DFT results

1. silver diffusion along the Σ5 (210)[001] symmetric tilt grain boundary in fcc copper: r2SCAN (remark: this method missed its lab check) E_seg relative to the most stable bulk Cu site (negative = bound) -0.59 eV